Computed values

Q: What does r²SCAN give for Si: silicon with 1 B and 1 Sb added, and 4 Si removed, structure 273041?
A: The net change in energy since the start is -2.10 eV.

Q: What does r²SCAN give for TiMo2B4 [Immm]?
A: The ΔH_f is -0.75 eV/atom.

Task: estimate the PBE result for As₄CsNi₄Sr [No. 123].
Answer: total magnetic moment per atom 0.00 μB per atom

Q: What does r2SCAN+rVV10 give for Lu₃S₆Sb [No. 146]?
A: The theoretical density is 5.85 g cm⁻³, the energy relative to competing phases is 50 meV/atom and the cohesive energy per atom is 5.28 eV/atom.

Q: What does r²SCAN give for AsLaPbTh [No. 129]?
A: The theoretical density is 8.48 g cm⁻³, the energy relative to competing phases is 50 meV/atom, the cohesive energy per atom is 5.04 eV/atom and the Fermi-level density of states is 0.18 per eV per atom.

Q: What does PBE give for a (0001) slab of LuTe₆Zr₂ [No. 162]?
A: The work function φ is 5.39 eV.

Q: What does PBEsol rigid separation give for the TiC metal gate on 2.1 nm of HfO₂ over 0.5 nm of SiO₂ with 1 aluminum atom(s) in the capping plane, 3 oxygen-plane and 4 contact-plane sites vacant, and 3 nitrogen plus 1 oxygen atoms in the second plane?
A: The interface separation work (W_sep) is 10.3 J/m^2.

Task: estimate the VASP (PBEsol) result for SnO:Li ([Li] = 10^18.7 cm⁻³, growth temperature 520 °C, anion share 1) (remark: an upper limit).
Answer: log₁₀ of the concentration of compensating charges in cm⁻³ 12

Q: What does DD-RSH-CAM, with the vacuum from r2SCAN give for a (100) slab of BeTe₃Zn₂ [No. 44]?
A: The DD-RSH-CAM ionization potential is 5.77 eV and the electron affinity (EA) from the DD-RSH-CAM hybrid functional is 2.75 eV.

Task: estimate the r²SCAN result for the (113) surface of Mg2Ga [I4/mmm].
Answer: surface energy σ 0.60 J/m^2

Q: What does PET-MAD, in a cluster expansion on structures that the potential relaxed and DFT didn't give for Cu₅S₈Sc₂Zn₂ [No. 6] (pair: Cu Zn)?
A: The order–disorder T_c (MLIP cluster expansion) is 2104 K, the fraction of antisite defects at 1000 K (ML potential cluster expansion) is 9.6 % and the ordering energy ΔE_ord (CE trained on ML potential energies) is 58 meV/atom.

Task: estimate the r²SCAN result for Al₄La₂Th [No. 71].
Answer: V/N 27.1 Å3/atom

Q: What does VASP and PySCF (embedded CASSCF) give for Rb2SnF6:Mn⁴⁺ at 8 GPa?
A: The E(²E_g) is 2.646 eV, the Stokes shift (4T2) is 0.365 eV and the energy of the emitted photon is 2.339 eV.

Task: estimate the r²SCAN result for a (01-12) slab of F₃LiMg [No. 148].
Answer: ionization energy 8.39 eV

Q: What does r2SCAN+rVV10 give for Na3TaI2F6 [P-3]?
A: The V/N is 20.7 Å3/atom.

Q: What does r²SCAN give for AgCdO₇Sb₂ [No. 115]?
A: The total magnetic moment per atom is 0.00 μB per atom.